Simulation summary

Within optB86b-vdW, monoclinic AlNbO4 (C2/m) (remark: doubtful) is found to have an electron effective mass m* of 1.39 m_e.
Within LDA (VWN), Ni₂FeO₄ (Fd3̄m, no. 227) (remark: doubtful) is found to have a density of states within about 0.4 eV of the Fermi energy of 0.759 states/eV per atom.